Pd₂Rh (I4/mmm), iridium substituting for rhodium (IrRh), 1 out of 9 | PBEsol+DMFT | largest lasting moment of a d shell in the paramagnet: 0.416 μB | largest instantaneous moment of a d shell: 1.333 μB
Ta₄ZrC₃ (P6₃/mmc), hafnium substituting for zirconium (HfZr), doped with 25% hafnium | r²SCAN-L | density of states within about 0.4 eV of the Fermi level: 0.509 states/eV per atom
Be₂CaN₂ (I4/mcm) | r²SCAN0 | calculated widest gap near the Fermi level: 4.728 eV | calculated gap between filled and empty levels: 4.728 eV
AlFe₅Mn₂(100) surface (I4/mmm), film thickness 7.7 Å | DFT (PBEsol) | magnetic moment: 1.5 μB per atom
NbTaLa₂O₈ (P2) | GW (G₀W₀@r²SCAN) | calculated widest gap near the Fermi level: 5.310 eV | calculated gap between filled and empty levels: 5.310 eV
MoTaS₃Se (R3m), arsenic substituting for selenium (AsSe), 1 out of 4 | OFR2 | density of states within about 0.4 eV of the Fermi level: 0.558 states/eV per atom
Ir₆HfSi₄ (P6̄m2) | r²SCAN-L | density of states within about 0.4 eV of the Fermi level: 0.386 states/eV per atom
VTiSrO₅ (C2/c), neutral vanadium vacancy (Vac_V), supercell of 32 atoms | AM05 | density of states within about 0.4 eV of the Fermi level: 0.198 states/eV per atom | net spin moment of the cell: 0.001 μB | largest spin moment on one atom: 0.000 μB